We ran HISS on one Cl atom replacing one O atom in amorphous In-Ga-Zn oxide (In:Ga:Zn atomic ratio 5:1:6) (O site, originally CN = 3 with r(O–Zn) = 1.90, 1.93 Å and r(O–In) = 2.09 Å) (remark: a learned potential made the glass; not checked against measurements; one site in one model; a lower form exists; includes a lasting rearrangement of the glass) and found that its Fermi level, counted upwards from the conduction band minimum, at which the ion takes two electrons and parts into a neutral O vacancy and a distant ion (charge +1) is 0.70 eV.
When F on O's site in amorphous Ga2O3 (mean over sites) is calculated with HSE06 (relaxed in HSE06) (remark: a learned potential made the glass; not checked against measurements), the Fermi level, counted upwards from the conduction band minimum, at which the ion takes two electrons and parts into a neutral O vacancy and a distant ion (charge +1) is -0.13 eV.
When one F atom replacing one O atom in amorphous In-Ga-Zn oxide (In:Ga:Zn atomic ratio 1:2:1) (O site originally coordinated by two Ga (1.84, 1.93 Å), one In (2.10 Å) and one Zn (2.30 Å)) is calculated with HISS (remark: a learned potential made the glass; not checked against measurements; one site in one model), the Fermi level, counted upwards from the conduction band minimum, at which the ion takes two electrons and parts into a neutral O vacancy and a distant ion (charge +1) is -0.11 eV.
We ran r²SCAN on one F atom replacing one O atom in amorphous In-Ga-Zn oxide (In:Ga:Zn atomic ratio 2:1:1) (on O site, pre-defect bond distances 1.94 Å to Zn and 2.12/2.14/2.19 Å to In) (remark: a learned potential made the glass; not checked against measurements; one site in one model) and found that its Fermi level, counted upwards from the conduction band minimum, at which the ion takes two electrons and parts into a neutral O vacancy and a distant ion (charge +1) is 0.86 eV.
We ran HSE06 on one Cl atom replacing one O atom in amorphous In-Ga-Zn oxide (In:Ga:Zn atomic ratio 1:3:2) (on O site, pre-defect bond distances 1.82 Å to Ga and 1.99/2.00/2.02 Å to Zn) (remark: a learned potential made the glass; not checked against measurements; one site in one model) and found that its Fermi level, counted upwards from the conduction band minimum, at which the ion takes two electrons and parts into a neutral O vacancy and a distant ion (charge +1) is -0.08 eV.
We ran DD-PBE0 on substitutional Cl on the O site in amorphous In-Ga-O (In:Ga = 3:1) (In–O bond distances of 2.06, 2.07 and 2.10 Å at this oxygen site before the defect is introduced) (remark: a learned potential made the glass; not checked against measurements; one site in one model) and found that its Fermi level, counted upwards from the conduction band minimum, at which the ion takes two electrons and parts into a neutral O vacancy and a distant ion (charge +1) is 0.81 eV.
We ran HISS on substitutional F on the O site in amorphous Ga-Zn-O (Ga:Zn = 2:1) (O site, originally CN = 3 with r(O–Ga) = 1.82, 1.84 Å and r(O–Zn) = 1.95 Å) (remark: a learned potential made the glass; not checked against measurements; one site in one model; a lower form exists; includes a lasting rearrangement of the glass) and found that its Fermi level, counted upwards from the conduction band minimum, at which the ion takes two electrons and parts into a neutral O vacancy and a distant ion (charge +1) is -0.56 eV.
When substitutional F on the O site in amorphous Ga-Zn-O (Ga:Zn = 5:1) (Ga–O bond distances of 1.81, 1.87 and 1.96 Å at this oxygen site before the defect is introduced) is calculated with r²SCAN (remark: a learned potential made the glass; not checked against measurements; one site in one model), the Fermi level, counted upwards from the conduction band minimum, at which the ion takes two electrons and parts into a neutral O vacancy and a distant ion (charge +1) is 0.08 eV.
When F on O's site in amorphous In-Ga-Zn oxide (In:Ga:Zn = 1:3:6) (at an O site originally bonded to Zn at 1.92 Å, Zn at 1.97 Å, Ga at 2.03 Å, In at 2.23 Å) is calculated with HSE06 (remark: a learned potential made the glass; not checked against measurements; one site in one model; a lower form of another sort isn't counted), the Fermi level, counted upwards from the conduction band minimum, at which the ion takes two electrons and parts into a neutral O vacancy and a distant ion (charge +1) is 0.42 eV.